VMnGaC (space group P-3m1), neutral Mn vacancy, 32-atom cell by PBEsol+DMFT → largest lasting moment of a d shell in the paramagnet 1.814 μB, largest instantaneous moment of a d shell 2.513 μB
Cu4 Pt1, thin film exposing the (001) face, approx. thickness 7 Å, Co instead of the outermost Cu by PBEsol+DMFT → largest lasting moment of a d shell in the paramagnet 1.743 μB, largest instantaneous moment of a d shell 1.903 μB
Al3 Co2 Mn1(110) (space group No. 123), slab thickness = 6.0 Å by PBEsol+DMFT → largest lasting moment of a d shell in the paramagnet 2.910 μB, largest instantaneous moment of a d shell 3.187 μB
Al2 Fe1 Rh1 (space group No. 123) by PBEsol+DMFT → largest lasting moment of a d shell in the paramagnet 0.443 μB, largest instantaneous moment of a d shell 1.659 μB, mass enhancement of the quasiparticles 1.498
MgV2O4 (space group I41/amd), Ru substituting for V, 1 in 8 by PBEsol+DMFT → largest lasting moment of a d shell in the paramagnet 1.874 μB, largest instantaneous moment of a d shell 2.123 μB
V4AgTe8 (space group I-4m2), S substituting for Te (4-fold site), 1 in 16 by PBEsol+DMFT → largest lasting moment of a d shell in the paramagnet 1.716 μB, largest instantaneous moment of a d shell 2.415 μB
H6 Li2 Pt1 (space group No. 225), iron replacing platinum (Fe(Pt)), 1-in-8 replacement by PBEsol+DMFT → largest lasting moment of a d shell in the paramagnet 2.150 μB, largest instantaneous moment of a d shell 2.377 μB
C3 Ga1 V4 (space group No. 194), sulfur replacing carbon (S(C)) (site 1 of 2), 16.7% S substitution by PBEsol+DMFT → largest lasting moment of a d shell in the paramagnet 0.237 μB, largest instantaneous moment of a d shell 1.798 μB
Nb1 Pt2 Zr5 (space group No. 115) by PBEsol+DMFT → largest lasting moment of a d shell in the paramagnet 0.150 μB, largest instantaneous moment of a d shell 1.771 μB, mass enhancement of the quasiparticles 1.028
NiO (space group Fm-3m), Au substituting for Ni, 12.5% Au by PBEsol+DMFT (remark: not the ground state) → largest lasting moment of a d shell in the paramagnet 1.901 μB, largest instantaneous moment of a d shell 1.927 μB
Cr1 V3 (space group No. 123) by PBEsol+DMFT → largest lasting moment of a d shell in the paramagnet 0.282 μB, largest instantaneous moment of a d shell 1.963 μB, mass enhancement of the quasiparticles 1.285
kagome-staircase Ni3V2O8, iridium replacing vanadium (Ir(V)), 1-in-4 replacement by PBEsol+DMFT → largest lasting moment of a d shell in the paramagnet 1.845 μB, largest instantaneous moment of a d shell 1.894 μB
Fe1 Hf6 Se2 (space group No. 157) by PBEsol+DMFT → largest lasting moment of a d shell in the paramagnet 0.238 μB, largest instantaneous moment of a d shell 1.741 μB
O3-NaTiS2(11-20), slab thickness = 6.9 Å by PBEsol+DMFT → largest lasting moment of a d shell in the paramagnet 0.589 μB, largest instantaneous moment of a d shell 1.613 μB, mass enhancement of the quasiparticles 1.496
Ag1 Co1 Cu3 (space group No. 107), cadmium replacing copper (Cd(Cu)) (next to 4 Ag, 4 Co and 4 Cu), 1-in-15 replacement by PBEsol+DMFT → largest lasting moment of a d shell in the paramagnet 1.245 μB, largest instantaneous moment of a d shell 1.698 μB
Cu1 Mn1 Zn6 (space group No. 123), iron replacing manganese (Fe(Mn)), 1-in-4 replacement by PBEsol+DMFT → largest lasting moment of a d shell in the paramagnet 2.783 μB, largest instantaneous moment of a d shell 3.040 μB